DFT results

| Compound | System | Theory | Remark | ΔEf w.r.t. 0.5 SrTiO₃ + 0.5 CaTiO₃ (both perovskite) [meV per formula unit] |
|---|---|---|---|---|
| a (110) superlattice of perovskite SrTiO3 and CaTiO3 | 1 and 1 cation planes in turn, stress-free | r2SCAN+rVV10 | not checked against measurements | 47.2 |